| compound | space group | functional | result |
|---|---|---|---|
| Ba3Sn2Te2 | R-3m | HSE06 with spin-orbit coupling | SOC-included electronic gap at the HSE06 level 0.09 eV; signed inversion gap at the HSE06 level (positive if normal, negative if inverted) -0.28 eV; HSE06 topologically non-trivial gap 0.00 eV |
| SnGeTe2 | P4/mmm | HSE06 with spin-orbit coupling | SOC-included electronic gap at the HSE06 level 0.00 eV; signed inversion gap at the HSE06 level (positive if normal, negative if inverted) -0.60 eV; HSE06 topologically non-trivial gap 0.00 eV |
| SnPo | P-3m1, No. 164 | HSE06 with spin-orbit coupling | SOC-included electronic gap at the HSE06 level 0.14 eV; signed inversion gap at the HSE06 level (positive if normal, negative if inverted) -0.38 eV; HSE06 topologically non-trivial gap 0.14 eV |
| La2GeI2 | R-3m | HSE06 with spin-orbit coupling | SOC-included electronic gap at the HSE06 level 0.62 eV; signed inversion gap at the HSE06 level (positive if normal, negative if inverted) 0.75 eV; HSE06 topologically non-trivial gap 0.00 eV |
| Li3Ir | Fm-3m, No. 225 | HSE06 with spin-orbit coupling | SOC-included electronic gap at the HSE06 level 0.12 eV; HSE06 topologically non-trivial gap 0.12 eV |
| Ba3SiS | Pm-3m | HSE06 with spin-orbit coupling | SOC-included electronic gap at the HSE06 level 0.00 eV; HSE06 topologically non-trivial gap 0.00 eV |
| NaBi2H2I | P-3m1, No. 164 | HSE06 with spin-orbit coupling | SOC-included electronic gap at the HSE06 level 0.49 eV; HSE06 topologically non-trivial gap 0.49 eV |
| YPtAs | F-43m, No. 216 | HSE06 with spin-orbit coupling | SOC-included electronic gap at the HSE06 level 0.25 eV; signed inversion gap at the HSE06 level (positive if normal, negative if inverted) -1.14 eV |
| Ru2TiGe | Fm-3m | HSE06 with spin-orbit coupling | SOC-included electronic gap at the HSE06 level 0.68 eV; signed inversion gap at the HSE06 level (positive if normal, negative if inverted) 0.91 eV |
| LaBiI2F | P-3m1, No. 164 | HSE06 with spin-orbit coupling | SOC-included electronic gap at the HSE06 level 0.47 eV; HSE06 topologically non-trivial gap 0.47 eV |